Calculated properties

[LDA] Re3BeAlSi4 (space group #8): attenuation length at a wavelength of 30.4 nm from time-dependent DFT = 72.4 nm, attenuation length at a wavelength of 58.4 nm from time-dependent DFT = 11.1 nm, 30.4 nm reflectivity calculated with time-dependent DFT = 0.35 %, 58.4 nm reflectivity calculated with time-dependent DFT = 41.5 %
[DD-r2SCANH with spin-orbit coupling] ScTe2O5Cl (space group #2): smallest vertical gap relative to the band gap Eg, both from DD-r2SCANH = 0.09 eV
[r2SCAN+rVV10] MnGe3Te4 (space group #6): volume per atom = 26 A^3/atom
[r2SCAN+rVV10] InGaSi2Te6 (space group #146): effective hole mass mh* along the direction of largest mass = 1.49 m_e, energy separation between the highest and second-highest valence bands at the VBM k-point = 0.36 eV, smallest vertical gap to the next band up among states near the conduction band edge = 0.32 eV, smallest energy separation to the next band among states near the valence band maximum = 0.00 eV, conduction-band complexity factor = 6.1
[r2SCAN+rVV10] K4AuIn12Bi10 (space group I-43m): minimum optical vibrational frequency = 18 1/cm, highest Γ-point phonon frequency without LO–TO splitting = 156 1/cm, in-phase vibration frequency of K and its periodic replicas = 53 1/cm
[r²SCAN] Li2Zn2SiTe5 (space group C2): formation enthalpy = -0.6 eV/atom
[GGA-PBE] Nb2Si (space group I4/mcm): formation enthalpy = -0.6 eV/atom
[r2SCAN+rVV10] beryllium arsenide (space group #122): density = 4.01 g/cm³, formation energy ΔEcp relative to the most competing phases = -31 meV atom⁻¹, cohesion energy = 3.73 eV/atom